## ZrSiO4 glass, one He atom, at the migration bottleneck of one glass model, inside a ring with 2 Zr, 4 Si and 6 O members, centred 1.8 Å from the nearest atom before gas insertion, tightest contact 2.10 Å from guest He to host O
r2SCAN+rVV10 results
remark: a learned potential made the glass
distance covered in the barrier-crossing hop: 5.3 Å
maximum displacement of any glass atom between the initial and final states of the hop: 0.3 Å
hopping barrier for that one jump from its shallower minimum, using coarser settings: 0.66 eV
energy barrier for that single jump from its lower-energy side at coarser settings: 0.86 eV

## Mn at the symmetric Σ3 (111)[1-10] tilt GB in body-centered cubic Mo, replacing Mo, 5.82 solute atoms per nm²
r2SCAN + Landauer transport results
remark: this method missed its lab check on pure metals' clean boundaries; the functionals differ widely on the added resistance; what a magnetic solute adds depends strongly on the functional; the functionals differ on the solute's moment; may not be converged
spin-resolved specific resistance (spin up): 1.67 fΩ m²
AR_↓: 1.89 fΩ m²

## Cu (copper), substitutional indium (In_Cu)
DFT (PBEsol) results
remark: this method missed its lab check
ΔEf at a hydrostatic volume change ΔV/V0 = -1.5%: 152 meV
ΔEf at a hydrostatic volume change ΔV/V0 = +1.5%: -146 meV
E_f(ε) − E_f(0) for biaxial strain ε = -2% in the (111) plane: 257 meV
E_f(ε) − E_f(0) for biaxial strain ε = +2% in the (111) plane: -253 meV
strain-induced shift in formation energy, uniaxial stress along [100], ε = -1%: 15 meV
strain-induced shift in formation energy, uniaxial stress along [100], ε = +1%: -20 meV

## bare Al(111) slab, intact adsorbed AlCl3, surface coverage 0.91 nm⁻²
r2SCAN on r2SCAN+rVV10 geometries results
work function of the adsorbate-covered surface: 4.86 eV